Simulation summary

aqueous In(OH)2(H2O)-OIn(OH)2(H2O) + HF + H3O⁺ reaction (In–O cleavage, In2O3 cluster model), via initial addition of the incoming ligand to the metal, 1 M etchant as a preformed complex, 3 added explicit waters by r²SCAN-D4/SMD//B3LYP-D4 (remark: this method missed its lab check; the change with temperature is unreliable; the metal has fewer neighbors than in many solids, so may react far more easily than its film; the metal may hold too few waters; ωB97M-V's barriers on metals are below measured ones; forms with a further bridge, which can be much lower, were left out) → log10(k_Eyring/s⁻¹) per bond at 80 °C with 1 mol/L pre-associated etchant 3.3